Simulation summary

Within r2SCAN meta-GGA, CaCuAl₂ (Cmcm) is found to have a density of 3.30 g/cm³, an energy above competing phases of 67 meV/atom and a states at Fermi level of 0.50 per eV per atom.
SrInGeH (P3m1) was studied in r2SCAN+rVV10, where its density equals 5.32 g/cm³ and its cohesive energy equals 3.26 eV/atom.
BaPbOI₂ (C2/m) was studied in r2SCAN+rVV10, where its density equals 6.07 g/cm³, its energy above competing phases equals 18 meV/atom and its cohesive energy equals 3.98 eV/atom.
SrCd₂Br₆ (R3̄) was studied in rev-vdW-DF2, where its density equals 4.65 g/cm³ and its energy above competing phases equals 31 meV/atom.
Within r2SCAN meta-GGA, WB (I41/amd) is found to have a density of 11.08 g/cm³, an energy above competing phases of 1207 meV/atom and a states at Fermi level of 0.47 per eV per atom. In experiments on WB (tetragonal, I41/amd), the density is 15.5 g/cm³.
Sr₃SbBO₃ (P6₃/mmc) was studied in r2SCAN+rVV10, where its density equals 4.41 g/cm³, its energy above competing phases equals -52 meV/atom and its cohesive energy equals 5.55 eV/atom.
Ni₇Cd₂B₇ (Pmmn) was studied in r2SCAN meta-GGA, where its density equals 7.75 g/cm³, its energy above competing phases equals 19 meV/atom, its cohesive energy equals 5.07 eV/atom and its states at Fermi level equals 0.29 per eV per atom.
Er2Ru2Pb (Cmmm) was studied in GGA-PBEsol, where its density equals 11.30 g/cm³ and its states at Fermi level equals 0.94 per eV per atom.
AgPaTe₃ (Cm) was studied in r2SCAN+rVV10, where its density equals 7.78 g/cm³, its cohesive energy equals 4.07 eV/atom and its states at Fermi level equals 0.443 per eV per atom.
Ru₃ZnGaAl₃ (P4mm) was studied in r2SCAN meta-GGA, where its density equals 7.90 g/cm³, its energy above competing phases equals 81 meV/atom, its cohesive energy equals 4.78 eV/atom and its states at Fermi level equals 0.40 per eV per atom.
Within r2SCAN meta-GGA, La2AsO2 (P-1) is found to have a density of 5.68 g/cm³, an energy above competing phases of 15 meV/atom and a cohesive energy of 6.25 eV/atom.
Within r2SCAN meta-GGA, RaAl₂Ge₂ (P3̄m1) is found to have a density of 5.46 g/cm³, an energy above competing phases of 41 meV/atom, a cohesive energy of 3.68 eV/atom and a states at Fermi level of 0.07 per eV per atom.
Within r2SCAN meta-GGA, KPbBiF6 (P-6) is found to have a density of 6.97 g/cm³ and an energy above competing phases of 2 meV/atom.
AgAlGe₂O₆ (C2/c) was studied in r2SCAN meta-GGA, where its density equals 5.48 g/cm³, its energy above competing phases equals 54 meV/atom and its cohesive energy equals 5.04 eV/atom.
Within r2SCAN meta-GGA, CuBSeS (Cc) is found to have a density of 4.99 g/cm³, an energy above competing phases of 35 meV/atom and a cohesive energy of 4.20 eV/atom.
RaCaSbH (P4/nmm) was studied in r2SCAN meta-GGA, where its density equals 5.54 g/cm³, its energy above competing phases equals 30 meV/atom and its cohesive energy equals 3.09 eV/atom.
Within GGA-PBE, BiO₂ (bismuth tetroxide) (Fm3̄m) is found to have a density of 9.52 g/cm³, an energy above competing phases of 161 meV/atom, a cohesive energy of 3.77 eV/atom and a states at Fermi level of 0.77 per eV per atom.
Within r2SCAN meta-GGA, B2 ScCu (Pm-3m) is found to have a density of 5.32 g/cm³, an energy above competing phases of -36 meV/atom, a cohesive energy of 4.23 eV/atom and a states at Fermi level of 0.62 per eV per atom.
Mg₄PCl₅ (C2/m) was studied in r2SCAN+rVV10, where its density equals 2.41 g/cm³, its energy above competing phases equals 49 meV/atom and its cohesive energy equals 3.56 eV/atom.
AgAlGeSe₄ (I4̄) was studied in r2SCAN+rVV10, where its density equals 5.00 g/cm³ and its cohesive energy equals 3.66 eV/atom.
Ac₂BiI₂ (P3̄m1) was studied in vdW-DF3-opt2, where its density equals 7.09 g/cm³, its energy above competing phases equals 13 meV/atom and its states at Fermi level equals 0.37 per eV per atom.
K2BaSnTe4 (I-42m) was studied in r2SCAN+rVV10, where its density equals 4.77 g/cm³, its energy above competing phases equals 2 meV/atom and its cohesive energy equals 3.35 eV/atom. Measurements on K2BaSnTe4 (cubic) find a density of 4.745 g/cm³ (single crystal, calculated from X-ray cell).
Pd₄Zn (I4/m) was studied in r2SCAN meta-GGA, where its density equals 11.17 g/cm³, its energy above competing phases equals 4 meV/atom, its cohesive energy equals 3.86 eV/atom and its states at Fermi level equals 0.85 per eV per atom.
MgSnO₃ (magnesium metastannate) (Pnma) was studied in r2SCAN meta-GGA, where its density equals 5.78 g/cm³, its energy above competing phases equals 74 meV/atom and its cohesive energy equals 4.94 eV/atom.